r2SCAN meta-GGA predicts that the (10-12) surface of 4H-BaRuO3 (space group P63/mmc) has an E_vac − EF of 4.07 eV.
r2SCAN meta-GGA gives the (102) surface of NiRhAl2 (space group P4/mmm) (no spin) an E_vac − EF of 4.92 eV.
r2SCAN meta-GGA predicts that SnTa5 (space group Cmmm, No. 65) has a G-modulus of 74 GPa and a Young's modulus of 198 GPa.
HSE06 hybrid DFT predicts that Ca2SnBr6 (space group R-3m) has a calculated smallest valence-to-conduction band separation at the same k-point of 3.25 eV.
r2SCAN+rVV10 predicts that Ga2TlSc5 (space group I4/mcm, No. 140) (remark: the magnetic order is undecided) has a magnetic moment per atom of 0.17 μB/atom.
HSE06 hybrid DFT predicts that Hf5ScN5 (space group C2/m, No. 12) has a calculated band gap of 0.00 eV.
r2SCAN meta-GGA gives AlFe14Si (space group P4/mmm, No. 123) an average volume per atom of 11.9 Å³ per atom.
r2SCAN meta-GGA predicts that Tc3Ni9Ga3Al (space group P4/mmm) has a calculated band gap of 0.00 eV.